Formula & Case & Theory & Remark & Result \\
\hline
CH3CH2CH2CH adsorbate on a Si/Ti-terminated (131) slab of C54-type TiSi2 (bulk axes a < b < c) & - & RPBE//rev-vdW-DF2 & the same calculation in rev-vdW-DF2 missed its lab check & formation energy (reference species: CH4(g), H2(g)) 3.21 eV \\
O interstitial in amorphous In-Ga-O (In:Ga = 1:5) & at a site where it rests at charge 0 as a peroxide ion, with O bonded to Ga at 1.89 Å, In at 2.19 Å, and O bonded to Ga at 1.92 Å, Ga at 1.99 Å, Fermi level at the conduction band minimum, against ½O2 & r2SCAN meta-GGA & a learned potential made the glass; not checked against measurements, and a related check on crystals missed; one site in one model & formation energy in charge state 0 0.96 eV; formation energy in charge state -2 -1.73 eV \\
SiH2N(C(CH3)(NCH(CH3)2))(CH(CH3)2) adsorbed on Ni-terminated δ-Ni2Si(100) (axes b < a < c) & - & r2SCAN+rVV10//rev-vdW-DF2 & the same calculation in rev-vdW-DF2 missed its lab check & formation energy w.r.t. CH4(g) + NH3(g) + SiH4(g) + H2(g) 4.06 eV \\
CHCCHC* on Ir(211) & - & r2SCAN+rVV10//rev-vdW-DF2 & the same calculation in rev-vdW-DF2 missed its lab check & formation energy (reference species: CH4(g), H2(g)) 4.26 eV \\
CH3NHC adsorbed on Mo(110) & - & optB88-vdW//rev-vdW-DF2 & the same calculation in rev-vdW-DF2 missed its lab check & ΔEf (vs. CH4(g), NH3(g), H2(g)) 1.12 eV \\
Si-terminated HfSi(210) (lattice constants b < c < a) with adsorbed SiHOCH3 & - & rev-vdW-DF2 & this method missed its lab check & formation energy w.r.t. CH4(g) + H2O(g) + SiH4(g) + H2(g) -0.70 eV \\
B* on Pt(111) & - & optB88-vdW//rev-vdW-DF2 & the same calculation in rev-vdW-DF2 missed its lab check & formation energy (reference species: BH3(g), H2(g)) -1.44 eV \\
CH2C(CH2)CH2O* on Ru(10-11) & - & rev-vdW-DF2 & this method missed its lab check & ΔEf (vs. CH4(g), H2O(g), H2(g)) 2.38 eV \\